Computed values

monoclinic Mg2BiLiNa2O6 (space group C2/m) by DFT-r2SCAN -> main component V_zz of the EFG tensor at Na -0.47 ×10²¹ V/m², EFG asymmetry parameter η at the Na site 0.23, absolute value of the nuclear quadrupole coupling constant of sodium 1.19 MHz, frequency of the uppermost Na NQR line 0.599 MHz, main component V_zz of the EFG tensor at Li 0.062 ×10²¹ V/m², EFG asymmetry parameter η at the Li site 0.74
monoclinic In2Sr3 (space group C2/c) by DFT-r2SCAN -> DOS at E_F 0.67 per eV per atom
Nb3WSe8 (space group Cm) by r2SCAN+rVV10 -> formation enthalpy -0.9 eV per atom
Ag2Zn3Ga2 (space group C2/m) by DFT-r2SCAN -> formation enthalpy 0.1 eV per atom
Ba6Pt2Au (space group P-31m) by r2SCAN+rVV10 -> Ba 5d PDOS at E_F (states/eV/Ba atom) 0.62, Pt 5d PDOS at E_F (states/eV/Pt atom) 0.046, Au 5d PDOS at E_F (states/eV/Au atom) 0.016
β-K2SO4-type Cs2SeO4 (space group Pnma) by DFT-r2SCAN -> m*_DOS (electrons) 0.52 m0, effective conduction band density of states (300 K) 9.5e+18 per cm³, energy separation between the two lowest conduction bands 0.73 eV, hole eff. mass 13 m0, hole DOS effective mass 16 m0, effective DOS N_v (T = 300 K) 1.6e+21 per cm³
cubic UScBa2O6 (space group Fm-3m) by r2SCAN+U -> minimum scandium–oxygen bond distance d_min 2.11 Å, minimum uranium–oxygen bond distance d_min 2.15 Å, minimum barium–oxygen bond distance d_min 3.01 Å
monoclinic C7H8O2S2 (space group P2_1/c) by r2SCAN+rVV10 -> n(S 3p) per atom summed over filled states 2.9, occupied S 3p band centre relative to the VBM -3.88 eV
triclinic CuBaP2O7 (space group P-1) by DFT-r2SCAN -> single-crystal elastic constant C45 -4.2 GPa, single-crystal elastic constant C46 0.2 GPa, single-crystal elastic constant C56 4.8 GPa
orthorhombic AcBS3 (space group Pna2_1) by DFT-r2SCAN -> energy offset between the first and second valence bands 0.00 eV
LaOF (space group Pnma) by DFT-r2SCAN -> energy offset between the first and second valence bands 0.00 eV
hexagonal ZnLaGe (space group P6_3/mmc) by DFT-r2SCAN -> shear modulus G 58.4 GPa, Young's modulus E 140 GPa, Poisson coefficient 0.20, ρ 6.62 g/cc, bulk modulus B 76.4 GPa, universal anisotropy index (5G_V/G_R + K_V/K_R − 6) 0.10
Ca2FeNi3P4 (space group P-4m2) by DFT-r2SCAN -> largest sphere-integrated spin magnetic moment 2.62 μB
Cs4RbCl5 (space group Immm) by r2SCAN+rVV10 -> mean atoms-in-molecules (AIM) basin volume for Cs 39.7 Å³, mean atoms-in-molecules (AIM) basin volume for Rb 30.0 Å³, mean atoms-in-molecules (AIM) basin volume for Cl 39.7 Å³
C14H18Br2N2O2 (space group P21/c) by DFT-HSE06 -> computed band gap E_g 3.7 eV
tetragonal Pt12RhMn3 (space group P4/mmm) by DFT-r2SCAN -> spontaneous magnetization 0.093 T, spin polarisation at the Fermi level -14 %
triclinic C22H18Ag4N4O8 (space group P-1) by r2SCAN+rVV10 -> bulk modulus 36 GPa
monoclinic Al4PdRh (space group C2/m) by DFT-r2SCAN -> cell volume per atom 14 Å³/atom
tetragonal Ni5GeSi (space group P4/mmm) by DFT-r2SCAN -> minimum nickel–silicon bond distance d_min 2.26 Å, minimum nickel–germanium bond distance d_min 2.49 Å, NN Ni–Ni separation 2.49 Å
monoclinic SnSr2GeTe4 (space group P2/m) by r2SCAN+rVV10 -> Pugh's ratio B/G 1.63, P-wave velocity V_P 3.74 km/s, v_t 2.18 km/s, average speed of sound 2.41 km/s, Debye temperature (Θ_D) 223 K, minimum lattice thermal conductivity 0.43 W/m·K
La2ScZrP4 (space group P2/m) by DFT-r2SCAN -> main component V_zz of the EFG tensor at Sc 0.41 ×10²¹ V/m², EFG asymmetry parameter η at the Sc site 0.67, absolute value of the nuclear quadrupole coupling constant of scandium 2.19 MHz, frequency of the uppermost Sc NQR line 0.446 MHz, main component V_zz of the EFG tensor at Zr 1.26 ×10²¹ V/m², EFG asymmetry parameter η at the Zr site 0.54
monoclinic AgGdCaS3 (space group C2/m) by r2SCAN shifted to the HSE06 gap -> computed E_onset − E_g 0.87 eV, direct absorption edge (α = 10 μm⁻¹) 3.10 eV, α at 589 nm (direct transitions only) 0.034 per μm, ideal solar cell efficiency for a 0.5 μm thick absorber with direct absorption only 9.7 %
hexagonal NiDyP (space group P6_3/mmc) by DFT-r2SCAN -> DOS at E_F 0.46 per eV per atom
orthorhombic Au2BaSiTe4 (space group I222) by r2SCAN+rVV10 -> main component V_zz of the EFG tensor at Te -41.2 ×10²¹ V/m², EFG asymmetry parameter η at the Te site 0.90